Calculated properties

Crystal	Symmetry	Method	Result
orthorhombic Cd1 Mn1 O3	Pnma, #62	r2SCAN+U with independent particles and r2SCAN+U's gap, at long wavelengths	long-wave birefringence by independent particles 0.074; long-wave refractive index by independent particles 3.30
orthorhombic Lu1 Nb1 O3	Ima2, #46	r2SCAN with independent particles and HSE06's gap, at long wavelengths	long-wave birefringence by independent particles 0.669; long-wave refractive index by independent particles 2.59
trigonal As2 Br1 Ga2 H1	P3m1, #156	r2SCAN with independent particles and HSE06's gap, at long wavelengths	long-wave birefringence by independent particles 0.252; long-wave refractive index by independent particles 2.66
Na3Cu3SeS2	Cmcm	r2SCAN+rVV10 with independent particles and HSE06's gap, at long wavelengths	long-wave birefringence by independent particles 0.476; long-wave refractive index by independent particles 2.46
trigonal In2 P1 Te1	P-3m1, #164	r2SCAN+rVV10 with independent particles and HSE06's gap, at long wavelengths	long-wave birefringence by independent particles 0.227; long-wave refractive index by independent particles 3.07
RhVO4	C2/m	r2SCAN+U with independent particles and r2SCAN+U's gap, at long wavelengths	long-wave birefringence by independent particles 0.262; long-wave refractive index by independent particles 2.87
γ-Bi2MoO6	-	r2SCAN with independent particles and HSE06's gap, at long wavelengths	long-wave birefringence by independent particles 0.090; long-wave refractive index by independent particles 2.39
zinc-blende Ge0.5Si0.5	F-43m, #216	an independent-particle absorption spectrum (r2SCAN, shifted to HSE06's gap)	long-wave birefringence by independent particles 0.000; spread of the onset of absorption between polarisations 0.00 eV; long-wave refractive index by independent particles 3.42; electronic permittivity by independent particles 11.72; calculated height of the onset of absorption above the band gap 1.87 eV